Computed values

We ran GFN1-xTB (tight binding) on monoclinic Ti3ZrN4 (C2/m) and found that its cell volume per atom is 9.4 Å3/atom.
When orthorhombic RuAsP (Pmn21) is calculated with PET-OMat-S (machine-learned potential), the enthalpy of formation is -0.48 eV atom⁻¹.
We ran PBE+D3(BJ) on AuInI4 (C2/m) (at 2 GPa) and found that its cell volume per atom is 32.0 Å3/atom.
When rhombohedral AsRuO3 (R3m) (+0.8% biaxial strain in the (0001) plane) is calculated with PET-MAD-S 1.6 (machine-learned potential), the cell volume per atom is 13.4 Å3/atom.
When δ-AuSn (P63/mmc) (at 4 GPa) is calculated with PBEsol, the product of resistivity and electron mean free path in the ab plane is 10.11 10⁻¹⁶ Ω m² and the out-of-plane (c-axis) ρλ product is 11.66 10⁻¹⁶ Ω m².
We ran PBEsol on tetragonal MoVO5 (I4mm) and found that its enthalpy of formation is -2.00 eV atom⁻¹.
We ran PBE on ZrNbC2 (P4/mmm) and found that its lattice constant a is 3.252 Å, its unit-cell edge length c is 4.571 Å, its mass density is 7.148 g/cm3 and its mean distance to the closest neighbouring atom is 2.285 Å.
When Cu3Sb2 (Pn-3m) is calculated with PET-OMat-S (machine-learned potential), the lowest zone-center optical phonon frequency (negative if imaginary) is -46.03 cm-1.
We ran PBEsol on orthorhombic Ti2SnCaO6 (Pmm2) and found that its mass density is 4.513 g/cm3, its mean distance to the closest neighbouring atom is 1.941 Å, its lattice constant a is 3.678 Å, its cell length b is 7.538 Å and its average distance from the Sn site to its 4 nearest neighbors is 2.267 Å.
When Gd4Ir9Si5 (R-3m) is calculated with PBE+U, the magnetic moment per atom is 1.57 μB/atom.
We ran HSE06 on Ba2TiSnO6 (Pmm2) and found that its calculated Eg (direct) is 3.592 eV.
We ran vdW-DF-cx on hexagonal ZnCoO2 (P-6m2) (remark: without LO-TO splitting) and found that its ω_max(Γ) is 482 cm-1.
We ran PBE on hexagonal WC (P63/mmc) (on the lattice of HfC) and found that its D(E) averaged from about 0.2 eV below to about 0.2 eV above EF is 0.594 states/eV per atom.
When 2H-SnS2 (P-3m1) (-1.6% biaxial strain in the (0001) plane) is calculated with BLYP+D3(BJ), the calculated bandgap energy is 0.79 eV. Experimentally, unstrained SnS2 (P-3m1) has a band gap of 2.2 eV (298 K, direct).
When rocksalt LuSe is calculated with PET-OMAD-S (machine-learned potential), the enthalpy of formation is -1.49 eV atom⁻¹.
We ran PBEsol on tetragonal SnSrLi2S4 (I-42m) (at 2 GPa) (remark: doubtful) and found that its effective mass of electrons is 0.75 m_0.
When PbAl2ZrO6 (R32) is calculated with HSE06@PBE, the calculated bandgap energy is 3.64 eV.
When tetragonal HfCo2Si2 (I4/mmm) (-4.5% biaxial strain in the (001) plane) is calculated with rSCAN, the calculated bandgap energy is 0.00 eV.
We ran PET-OMat-S (machine-learned potential) on trigonal SnTi2Sr2BaO9 (P3m1) and found that its cell volume per atom is 13.1 Å3/atom.
When trigonal Ga2PAs (P3m1) (at 4.5 GPa) is calculated with GFN1-xTB (tight binding) (remark: without LO-TO splitting), the ω_max(Γ) is 337 cm-1.
When a sheet of MnBr2 (+1% biaxial strain in its plane) is calculated with PBE, the mean distance to the closest neighbouring atom is 2.713 Å, the out-of-plane distance between the outermost atoms is 2.984 Å, the minimum first-shell coordination distance d_min of Br is 2.713 Å and the distance from bromine to the furthest atom in its first coordination sphere is 2.713 Å.
When trigonal AlGaNP (P3m1) (+2% biaxial strain in the (0001) plane) is calculated with HSE06, the calculated bandgap energy is 0.27 eV.
We ran PBE+D4 on rhombohedral GaIn6P2As5 (R3m) and found that its cell volume per atom is 27.1 Å3/atom.
When trigonal Zr2TiO6 (P-3m1) is calculated with LDA (remark: doubtful: it includes the strain energy of another functional's geometry), the enthalpy of formation is -3.59 eV atom⁻¹.